{"compound": "SrBiPO6", "space_group": "P312, No. 149", "method": "revTPSS", "remark": "doubtful: it includes the strain energy of another functional's geometry", "formation enthalpy [eV per atom]": -1.80}
{"compound": "Na2ZnSiSe4", "space_group": "I-4, No. 82", "system": "external pressure of 2 GPa", "method": "r²SCAN", "electron effective mass m* [m0]": 0.24}
{"compound": "Ag2CuSiTe4", "space_group": "I-42m, No. 121", "method": "r²SCAN", "ρ_calc [g/cm^3]": 5.921, "mean NN distance [Å]": 2.606, "lattice constant a [Å]": 5.940, "lattice parameter c [Å]": 13.00, "average distance from the Cu site to its 4 nearest neighbors [Å]": 2.575}
{"compound": "ordered Si0.5Ge0.5O2", "space_group": "I-4, No. 82", "method": "MACE-MPA-0 (machine-learned potential)", "atomic volume [Å3/atom]": 16.3}